{"formula": "amorphous In2O3", "case": "O atom (neighbours In at 2.11 Å (which has 5 O), In at 2.15 Å (5 O), In at 2.27 Å (6 O), In at 2.36 Å (6 O)), defect-free, quenched sample 1, 1 eV broadening, energy scale calibrated to ZnO's measured peak", "xc": "r²SCAN with a full core hole", "remark": "not checked against measurements; a learned potential made the glass", "peak cross-section of the O K-edge absorption (1st of 3 peaks) [Mb]": 1.00, "peak cross-section of the O K-edge absorption (2nd of 3 peaks) [Mb]": 0.86, "peak cross-section of the O K-edge absorption (3rd of 3 peaks) [Mb]": 0.41}
{"formula": "BN", "sg": "F-43m", "case": "Sb on B's site", "xc": "r²SCAN with HSE06 band edges", "remark": "the host's gap may be too narrow", "transition level above valence band (+1/0) [eV]": 4.77, "transition level below conduction band (+1/0) [eV]": 1.02}
{"formula": "gas-phase reaction MoCl5 + SiF(OH)(OSiH3)2 → Mo(OSiF(OSiH3)2)Cl4 + HCl", "case": "second reactant: a molecular model of a silanol beside a fluoride; surface modeled: silica", "xc": "transition-state theory with Eckart tunneling on PW6B95-D3(BJ)//ωB97X-D3(BJ)", "remark": "not checked against measurements", "log10 of the rate constant in cm³ molecule⁻¹ s⁻¹ (100 °C, high-pressure limit)": -17.7, "log10 of the rate constant in cm³ molecule⁻¹ s⁻¹ (200 °C, high-pressure limit)": -17.6, "log10 of the rate constant in cm³ molecule⁻¹ s⁻¹ (300 °C, high-pressure limit)": -17.5, "log10 of the rate constant in cm³ molecule⁻¹ s⁻¹ (400 °C, high-pressure limit)": -17.4}
{"formula": "La vacancy at the Si-terminated LaSi2(112) surface (ThSi2 structure)", "case": "ideal cut, lowest-energy termination", "xc": "r²SCAN + transition-state theory with r²SCAN vibrations", "remark": "this method missed its lab check on pure metals' adatoms; a lower path may exist; this ideal face wouldn't be stable in equilibrium", "log10 of the defect's own diffusion coefficient in cm²/s at 300 °C (across [-110])": -17.9, "log10 of the surface mass-transport diffusivity δD in cm³/s at 100 °C (across [-110], stoichiometric crystal)": -40.6, "log10 of the surface mass-transport diffusivity δD in cm³/s at 300 °C (across [-110], stoichiometric crystal)": -29.8, "log10 of the surface mass-transport diffusivity δD in cm³/s at 400 °C (across [-110], stoichiometric crystal)": -26.8}
{"formula": "a single Cu adatom on Ru(0001) with a quarter monolayer of S", "xc": "r²SCAN+rVV10", "remark": "the added element's arrangement is assumed", "distance to the nearest Ru atom (at its lowest site) [Å]": 2.50, "height above the clean surface's outermost atom (at its lowest site) [Å]": 0.34, "Bader charge (at its lowest site) [e]": 0.27, "magnitude of its Hirshfeld spin moment (at its lowest site) [μB]": 0.00}
{"formula": "clean Ge(001)-(2×1)", "case": "reaction As4(g) → As4* (adsorption of a growth species), 2.56 nm² cell", "xc": "rev-vdW-DF2//r²SCAN+rVV10", "remark": "not checked against measurements", "adsorption energy (negative if bound) [eV]": -1.22}
{"formula": "cubic Al3Sc (scandium trialuminide)", "sg": "#221", "case": "bound C–vacancy pair, with the vacancy on the Al site,, C next to 3 Al and 2 Sc", "xc": "r²SCAN+rVV10 on rescaled r²SCAN geometries", "remark": "not checked against measurements", "binding energy of interstitial C to the vacancy (positive if they attract, without zero-point energy) [eV]": 0.11, "binding energy of interstitial C to the vacancy (positive if they attract, with zero-point energy from r2SCAN) [eV]": 0.11}
{"formula": "bare amorphous InGaZnO4", "case": "O atom (bonded to C and Si; O-C 1.42 Å, O-Si 1.64 Å) of intact adsorbed Si(OEt)4, coverage 0.86 per nm²", "xc": "HSE06 ΔSCF on r²SCAN+rVV10 geometries", "remark": "not checked against measurements; one small patch, and a learned potential made the glass; at best metastable, as a reacted form is lower", "core-level O 1s binding-energy shift (relative to O bonded to C and Si in gaseous Si(OEt)4) [eV]": 0.08}
{"formula": "(0001)-oriented wurtzite Al0.67Sc0.33N between short-circuited titanium-terminated TiN(111) electrodes", "case": "8 cation planes thick, ordered alloy with zigzag chains of the rarer cation, rock-salt TiN strained to fit the film, abrupt single-domain model, with 2/3 N added for each outermost cation at its top interface, at the top electrode", "xc": "RPBE on r²SCAN+rVV10 geometries", "remark": "the same calculation in r2SCAN+rVV10 missed its lab check; the electrode is strained by up to 5.6%; an electrode reconstructed; includes any change in the interface's bonding", "change in the electron barrier on polarization switching (pointing away from the electrode minus toward it) [eV]": 0.14}
{"formula": "cubic Rh (metallic rhodium)", "sg": "#225", "case": "freestanding (100) thin film (t = 1.71 nm), 9 atomic layers, 300 K, current along [011]", "xc": "PBEsol on rescaled r²SCAN geometries", "remark": "not checked against measurements", "ballistic conductance per width [G₀/nm]": 39.0, "ballistic conductance per cross-sectional area [×10¹⁵ S/m²]": 1.78, "ratio to the bulk's ballistic conductance per area": 0.763, "ratio to the bulk's conductivity (at the same constant relaxation time)": 0.600}
{"formula": "dissociation of SF3Cl into SF2Cl and F in the gas phase", "xc": "CCSD(T)//ωB97X-D3(BJ)", "remark": "not checked against measurements", "bond dissociation energy at 0 K [eV]": 3.76}
{"formula": "reaction Ni(iPr-dad)2* → Ni(iPr-dad)* + iPr-dad* on Ni/Si-terminated NiSi(111)", "case": "iPr-dad: 1,4-diisopropyl-1,4-diazabutadiene", "xc": "rev-vdW-DF2", "remark": "this method missed its lab check; the path may rise further; only an estimate, as no saddle converged", "activation barrier from the adsorbed reactant [eV]": 0.34, "energy of the transition state relative to the gas-phase reactant [eV]": -1.52}
{"formula": "La5RuPb3", "sg": "P63/mcm", "case": "r2SCAN structure", "xc": "r²SCAN+SOC + Boltzmann transport with a constant mean free path", "remark": "the same calculation in r2SCAN missed its lab check; the mean Hall coefficient's sign depends on the scattering that is assumed; so anisotropic that a polycrystal's value can lie far from the mean", "apparent carrier density from the size of the mean Hall coefficient at 295 K [×10²² cm⁻³]": 1.10, "Hall mobility at 295 K per nm of mean free path [cm²/(V s)]": 1.19}
{"formula": "(101) surface of α-cristobalite SiO2 with a single-silanol density of 4.9 nm⁻²", "case": "C atom (in C6H19AlHfN3O2; bonded to 3 H and N; one of 6 alike) of the adsorbed product of the step Al-O-H* + Hf(NMe2)4 → Al-O-Hf(NMe2)3* + HNMe2 (earlier: AlMe3 monomer binds at O-H and loses Me as CH4, then H2O replaces the grafted group's Me with OH, releasing CH4 (twice)), coverage 0.61 per nm²", "xc": "r²SCAN on r²SCAN+rVV10 geometries", "remark": "the product may have lower forms", "Bader charge of C (ground state) [e]": 0.45, "Bader charge of C (with the core hole, counting its charge) [e]": -0.72, "adsorbate's gain of Bader electrons with the core hole (which overstates the charge transfer)": 0.06, "range of the initial-state C 1s shifts over the like atoms (highest less lowest) [eV]": 0.54}
{"formula": "single gas-phase pair of neutral He and S atoms", "case": "lowest electronic state found, spin-unrestricted", "xc": "scalar-relativistic r²SCAN", "expectation value of S² (2 Å apart)": 2.01, "expectation value of S² (2.2 Å apart)": 2.01, "expectation value of S² (2.4 Å apart)": 2.01, "expectation value of S² (2.6 Å apart)": 2.01, "expectation value of S² (2.8 Å apart)": 2.01}
{"formula": "gas-phase dissociative ionization e⁻ + Si(OMe)3(OPh) → Si(OMe)3 + OPh⁺ + 2 e⁻", "xc": "PBE0-D3(BJ)//ωB97X-D3(BJ)", "remark": "not checked against measurements", "thermochemical threshold energy at 0 K [eV]": 13.05}
{"formula": "Mo native oxide, modeled as a-MoO3 with 4.1 OH/nm²", "case": "reaction OH* + BuSH → SBu* + H2O (BuSH = butanethiol), 1.46 nm² cell, gas at 10 Pa", "xc": "transition-state theory on optB88-vdW//r²SCAN+rVV10", "remark": "r2SCAN+rVV10 missed its lab check on sticking probabilities; one patch of a glass that a learned potential made; with estimated vibrations", "log10 of the net rate per site in s⁻¹, ignoring competing reactions (150 °C)": -10.3, "log10 of the net rate per site in s⁻¹, ignoring competing reactions (250 °C)": -7.8, "log10 of the net rate per site in s⁻¹, ignoring competing reactions (350 °C)": -6.1, "log10 of the net rate per site in s⁻¹, ignoring competing reactions (450 °C)": -4.9}
{"formula": "Si-N bond-breaking reaction in wet etching of silicon nitride by aqueous HF plus H3O⁺ (cluster model Si(NH2)3-NHSi(NH2)3)", "case": "3 further explicit waters, etchant at 1 mol/L, its parts already together, associative path", "xc": "ωB97M-V/SMD//B3LYP-D4", "remark": "this method missed its lab check", "electronic energy of the third intermediate relative to the separated reactants (adduct) [kJ/mol]": -193.6, "electronic energy of the fourth transition state relative to the separated reactants (H transfer) [kJ/mol]": -188.8, "electronic energy of the fourth intermediate relative to the separated reactants (adduct) [kJ/mol]": -226.1, "electronic energy of the fifth transition state relative to the separated reactants (H transfer) [kJ/mol]": -213.0, "electronic energy of the fifth intermediate relative to the separated reactants (adduct) [kJ/mol]": -264.2, "electronic energy of the sixth transition state relative to the separated reactants (H transfer) [kJ/mol]": -222.1}
{"formula": "the reaction NH3* + F* → NH2* + HF* on Mo(110) precovered with 10.7 F per nm²", "case": "1.12 nm² cell", "xc": "optB88-vdW//rev-vdW-DF2", "remark": "the same calculation in rev-vdW-DF2 missed its lab check on clean surfaces' barriers; the layer rearranges into a higher form than its reference, and a lower one may exist; the layer has a lower arrangement that the search missed", "activation barrier from the separately adsorbed reactants [eV]": 1.16}
{"formula": "amorphous ZrO2", "case": "reaction Zr-O + H2 → Zr-H + H-O of one molecule with one Zr-O bond, at one 2.01 Å bond picked for a low transition state, with the attacked Zr bonded to 7 O, and the leaving O to 2 Zr at an angle of 150° to the bond", "xc": "transition-state theory on r²SCAN+rVV10", "remark": "not checked against measurements; a learned potential made the glass; other bonds change too; the attacked bond doesn't fully break; no tunnelling or back reaction", "log10 of the prefactor in s⁻¹ (including the zero-point term, 25 °C)": 12.6, "log10 of the prefactor in s⁻¹ (including the zero-point term, 400 °C)": 12.3, "log10 of the prefactor in s⁻¹ (including the zero-point term, 900 °C)": 12.0}
{"formula": "reaction 3/2 MoSi2(s) + Mo(N(CH3)2)4(g) → Si3N4(s) + 5/2 MoC(s) + H2(g) + 11/2 CH4(g)", "xc": "RPBE//rev-vdW-DF2", "remark": "this method missed its lab check, putting depositions too far uphill", "electronic reaction energy [eV]": -9.07, "reaction free energy with each gas at 1 bar (200 °C) [eV]": -12.60, "reaction free energy with each gas at 1 bar (300 °C) [eV]": -13.19, "reaction free energy with each gas at 1 bar (400 °C) [eV]": -13.77}
{"formula": "Cr(CO)6 precursor or reactant on an unpassivated cubic TaN (100) surface, distorted", "case": "coverage 0.65 per nm², reacted: 4 of its O on 1 Ta, 3 of its C on 1 Ta, its Cr on 1 Ta, rearranged, and in the adsorbate 1 C-C bond formed, and in the surface 1 Ta-N bond formed", "xc": "rev-vdW-DF2", "remark": "the same calculation in r2SCAN+rVV10 missed its lab check; the thin slab distorts; the surface is metastable, as it has a lower form; other products may be lower", "reactive adsorption energy from the gas (negative if exothermic) [eV]": -3.13}
{"formula": "amorphous Ga-Zn mixed oxide with a molar Ga-to-Zn ratio of 1:2", "case": "Zn atom (bonded to 4 O at 1.88 to 2.24 Å), defect-free, quenched sample 1", "xc": "r2SCAN", "remark": "such values missed their lab check; a learned potential made the glass", "quadrupole coupling C_Q of ⁶⁷Zn [MHz]": 31.4, "field-gradient asymmetry η": 0.41}
{"formula": "4H-silicon carbide", "case": "O_i center, 4H polytype, charge 0, on the C site with 4 Si at 1.88 to 1.90 Å, atom: Si with 1 O at 1.59 Å and 3 C at 1.84 to 1.86 Å, 1.6 Å from the defect", "xc": "r2SCAN", "Bader charge of Si (ground state) [e]": 2.85, "change in the Bader charge of Si (from the perfect crystal) [e]": 0.12}